Computed values

| Compound | System | Theory | Remark | log₁₀ Γ (Γ in s⁻¹), minimum-barrier H hop between metal sites, charge -1, T = 100 °C | log₁₀ Γ (Γ in s⁻¹), minimum-barrier H hop between metal sites, charge -1, T = 250 °C | log₁₀ Γ (Γ in s⁻¹), minimum-barrier H hop between metal sites, charge -1, T = 400 °C |
|---|---|---|---|---|---|---|
| H interstitial defect in a low-density amorphous InGaZnO₄ network (4.75 g cm⁻³) | mean over sites | HSE06 (relaxed in HSE06) + transition-state theory with r2SCAN prefactors | a learned potential made the glass; not checked against measurements; in r2SCAN it would probably ionise first at some sites | 3.6 | 6.3 | 7.8 |